Simulation summary

Formula  System  Theory  Remark  Result
dissociation of H from adsorbed AlH₂(N(CH₃)₃), leaving AlH(N(CH₃)₃)* with H* also adsorbed, on the Al/Ru-terminated (110) facet of RuAl  -  optB88-vdW//rev-vdW-DF2  the same calculation in rev-vdW-DF2 missed its lab check  activation energy (Ea) relative to the adsorbed reactant state 0.04 eV
Al(CH₃)F(a) → AlF(a) + CH₃(a) at the Al-terminated Ni₂Al₃(101̄1) surface  -  RPBE//rev-vdW-DF2  the barrier may be too low, as DFT didn't follow the whole path  activation energy (Ea) relative to the adsorbed reactant state 0.50 eV
dissociation of adsorbed Rh(CH₂CHCH) into Rh* and CH₂CHCH* on Rh(100)  -  optB88-vdW//rev-vdW-DF2  the same calculation in rev-vdW-DF2 missed its lab check  activation energy (Ea) relative to the adsorbed reactant state 0.25 eV
BH₂OC(CH₃)(CHC(CH₃)(O))(ads) → BHOC(CH₃)(CHC(CH₃)(O))(ads) + H(ads) on Mo(110)  -  optB88-vdW//rev-vdW-DF2  the same calculation in rev-vdW-DF2 missed its lab check; a lower, chelated state may have been missed  activation energy (Ea) relative to the adsorbed reactant state 0.31 eV
the reaction SiH2Cl2* → SiHCl2* + H* on Si-terminated IrSi(011) (axes b < a < c) precovered with 8.9 Cl per nm²  1.57 nm² cell  RPBE//rev-vdW-DF2  the reactant is unbound in this method, so this means little  activation energy (Ea) relative to the adsorbed reactant state 1.94 eV
the reaction IrF6* → IrF5* + F* on Ir(211) precovered with 3.7 B per nm²  1.09 nm² cell  RPBE//rev-vdW-DF2  further bonds break past the saddle  activation energy (Ea) relative to the adsorbed reactant state 0.04 eV; transition-state energy referenced to the vapour-phase reactant -3.05 eV
H₂O* → OH* + H* on Ru(101̄5) with 1.2 2,4-dimethylpentadienyl ligands per nm² preadsorbed  1.69 nm² cell, dmpd: 2,4-dimethylpentadienyl  r2SCAN+rVV10//rev-vdW-DF2  the same calculation in rev-vdW-DF2 missed its lab check on clean surfaces' barriers  activation energy (Ea) relative to the adsorbed reactant state 0.62 eV; activation energy of the reverse reaction from the separately adsorbed products 1.44 eV
SiBr₃CH₃* dissociation to SiBr₂CH₃* + Br* over Si-terminated HfSi(210) (lattice constants b < c < a)  -  RPBE//rev-vdW-DF2  the saddle is mainly another motion than the bond's breaking  activation energy (Ea) relative to the adsorbed reactant state 0.20 eV; transition-state energy referenced to the vapour-phase reactant 0.27 eV
reaction Al(N(CH3)2)2I* → Al(N(CH3)2)2* + I* on Al/Cu-terminated θ-CuAl2(101)  -  r2SCAN+rVV10//rev-vdW-DF2  the same calculation in rev-vdW-DF2 missed its lab check  activation energy (Ea) relative to the adsorbed reactant state 0.57 eV; transition-state energy referenced to the vapour-phase reactant -2.26 eV
the reaction SiCl4* → SiCl3* + Cl* on Si-terminated CoSi2(111) precovered with 3.4 (EtCp) per nm²  1.49 nm² cell  r2SCAN+rVV10//rev-vdW-DF2  the same calculation in rev-vdW-DF2 missed its lab check on clean surfaces' barriers; the layer has a lower arrangement that the search missed; the barrier may be too low, as DFT didn't follow the whole path  activation energy (Ea) relative to the adsorbed reactant state 1.94 eV; transition-state energy referenced to the vapour-phase reactant 1.55 eV
reaction AlI3* → AlI2* + I* on Al-terminated γ-TiAl(110) precovered with 17.5 F per nm²  1.37 nm² surface supercell  r2SCAN+rVV10//rev-vdW-DF2  the same calculation in rev-vdW-DF2 missed its lab check on clean surfaces' barriers; the surface itself rearranges; the layer rearranges into a higher form than its reference, and a lower one may exist; it may split as it lands; the layer has a lower arrangement that the search missed; the layer rearranges into a lower form than its reference; the search may have missed a lower arrangement of the layer; may include a further rebuilding of the surface; the path may rise further; only an estimate, as no saddle converged; the slab's lower magnetic state isn't used  activation energy (Ea) relative to the adsorbed reactant state 0.28 eV
splitting of SiH₃N(CH₃)₂* into N(CH₃)₂* and SiH₃* on the silicon-terminated (101̄2) face of TaSi₂ already carrying 7.9 adsorbed bromine atoms per square nanometer  1.53 nm² surface supercell  optB88-vdW//rev-vdW-DF2  the same calculation in rev-vdW-DF2 missed its lab check on clean surfaces' barriers; the surface itself rearranges; an adsorbed state may be short-lived; it may split as it lands; the layer has a lower arrangement that the search missed; the saddle has no imaginary mode on a rigid slab; the layer rearranges into a higher form than its reference, and a lower one may exist; may include a further rebuilding of the surface; a lower path, on which other bonds change too, may exist  activation energy (Ea) relative to the adsorbed reactant state 3.88 eV